DFT results

Crystal	Symmetry	System	Functional	Remark	Result
BSiTi$_{3}$	Cmcm	at a pressure of 4 GPa	BEEF-vdW	-	N(E) within ~0.2 eV of E$_{F}$ 0.720 states/eV per atom
Eu$_{2}$GeSnZn$_{2}$	P-6m2	-	r2SCAN	doubtful: it relaxed to a cell whose proportions differ from the given one's by over 8%	lowest zone-center optical phonon frequency (negative if imaginary) 31.35 cm-1